HSE06 run on cubic BP, H_P center, -1 charge state, spin 1/2, H relaxed off-center (remark: from a small supercell, whose images affect the defect strongly) finished: shortest H–B distance among the neighbors of H and of its initial site = 1.19 Å, k_stretch(H–B) for the B closest to H among those adjacent to it or to its initial site = 21.0 eV/Å², hydrogen–boron separation (2nd–3rd closest B atoms neighbouring H or its initial position) = 2.52 Å, H–B bond-stretching force constant k (2nd–3rd closest B among the neighbours of H and of its original site) = -0.1 eV/Å², shortest H–P distance among the neighbors of H and of its initial site = 2.54 Å, k_stretch(H–P) for the P closest to H among those adjacent to it or to its initial site = 1.2 eV/Å²